## Ta3Ti2VC6 [P-1]
r2SCAN+SOC results
density of states within about 0.4 eV of the Fermi energy: 0.344 states/eV per atom

## TiPdGe [P31m, #157], Si_Pd defect, 1-in-9 replacement
HSE06 results
density of states within about 0.4 eV of the Fermi energy: 0.437 states/eV per atom

## TaNbCN [P63mc], neutral Nb-on-Ta antisite, 32-atom cell
HSEsol results
density of states within about 0.4 eV of the Fermi energy: 0.257 states/eV per atom

## CaScAu4Al2 [R-3m], neutral Au vacancy (10-fold site), 32-atom cell
MN15-L results
density of states within about 0.4 eV of the Fermi energy: 0.400 states/eV per atom

## Zr3AlC2 MAX phase [P6_3/mmc, #194], Si_C defect, 1-in-16 replacement
HSE06 results
density of states within about 0.4 eV of the Fermi energy: 0.225 states/eV per atom

## CuIn2 [I4_1/acd, #142], V_Cu^{0} defect, 24-site supercell
r2SCAN+SOC results
density of states within about 0.4 eV of the Fermi energy: 0.313 states/eV per atom

## Rh5In7 [I4mm, #107], V_Rh^{0} defect (10-fold site), 36-site supercell
r2SCAN+SOC results
density of states within about 0.4 eV of the Fermi energy: 0.535 states/eV per atom

## Sc3InO2 [Pmmn, #59], Ge_In defect, 1-in-4 replacement
HSE06 results
density of states within about 0.4 eV of the Fermi energy: 0.251 states/eV per atom